DFT results

Compound; Symmetry; Method; Compression modulus [GPa]
monoclinic MgZnHg₄Se₆; #8; PET-OMat-S+D3(BJ) (machine-learned potential); 49
orthorhombic ScPd₄Au; #65; PET-OMAD-S (machine-learned potential); 162
cubic MgYNiCu; #216; SevenNet-l3i5 (machine-learned potential); 77
tetragonal BaCoGa₆; #123; PBEsol; 75
monoclinic ZnHg₃S₂Se₂; #5; Stillinger-Weber (force field); 64
tetragonal TiTa₅Ni₂; #115; r2SCAN; 204
monoclinic Cs₂Pb₂STe₂; #12; PBEsol; 13
tetragonal BaIn₂Po₄; #97; PET-MAD-S 1.6 (machine-learned potential); 21
tetragonal Mg₁₂Zn₂AlGa; #123; PET-OMat-S (machine-learned potential); 39
tetragonal Ti₈AgPdZn₂; #139; PBEsol; 132
orthorhombic Pb₂CdSe₂Te; #71; MACE-MPA-0 (machine-learned potential); 43
tetragonal MgRh₂Zn₂; #127; PBEsol; 148
Al8P5As3; Cm; GFN1-xTB (tight binding); 69
monoclinic Zn₂AlInN₂O₂; #7; MACE-MPA-0 (machine-learned potential); 127
Ba2Au6ZnGa; R-3m; PET-MAD-S 1.6 (machine-learned potential); 72
hexagonal Nb₂Cu₃Al; #194; PET-OMat-S (machine-learned potential); 162